* HfO4Zr in Pc, no. 7, Ga–Y complex (Ga(Hf)–Y(Zr)), polar orthorhombic phase, Hf and Zr in alternate (001) planes, charge -1, spin 1/2, about C1 symmetry: PBEsol on HSE06 geometries (remark: this charge is never the stable one) net spin magnetization summed over all Ga sites -0.01 electrons, net spin magnetization summed over all Hf sites -0.01 electrons, net spin magnetization summed over all O sites 1.03 electrons, net spin magnetization summed over all Y sites 0.00 electrons, net spin magnetization summed over all Zr sites -0.01 electrons
* bilayer of MoSiGeN4 (N-Ge-N-Mo-N-Si-N from the bottom) on WSi2N4 in AbBcBbA BaAcAaB stacking, sites lettered from the bottom, anions in capitals, strained to a common lattice: rev-vdW-DF2 with spin-orbit coupling (remark: not checked against measurements) valence-band maximum (VBM) at Γ vs. vacuum above the slab -4.654 eV, layer-projected weight of the valence band maximum (VBM) on layer 1 from the bottom 99 %, layer-projected weight of the valence band maximum (VBM) on layer 2 from the bottom 1 %, energy of the conduction band bottom at K with the top-side vacuum level set to zero -3.957 eV, CBM weight on layer 1 from the bottom 0.00 %, CBM weight on layer 2 from the bottom 100 %
* diamond-cubic Ge in Fd-3m, N on Ge's site next to interstitial F, at the measured lattice, charge 0, C1 but nearly Cs symmetry, local vibrational mode: the 2nd highest of 4: DFT-r2SCAN (remark: the structure may be metastable in r2SCAN) kinetic energy distribution (KED) fraction for the N atom in the defect 0.92, higher of the kinetic energy distribution (KED) fractions for the 2 germanium atoms 1.94 Å from the defect's nitrogen 0.04, kinetic energy fraction of the mode localized on the smaller contributor of the 2 Ge neighbors at 1.94 Å from the defect N 0.04, angle between ⟨110⟩ and the displacement of the defect N atom 1 deg
* bare CoSi2(111), ending in a Si-Co-Si trilayer, Mo atom (bonded to 6 F) of intact adsorbed MoF6, coverage 0.91 per nm²: RPBE ΔSCF on r2SCAN+rVV10 geometries (remark: its lab check passed, but had no case like this; partly dissociated, with a bond stretched by over 18%; its calibration, in a metal, may not carry over; at best metastable, as a reacted form is lower; about the mean of a spin-split line; less sure for a transition metal in a compound) Mo 3d5/2 core-level binding energy (CLBE, Fermi-level reference, aligned to one measured peak) 229.28 eV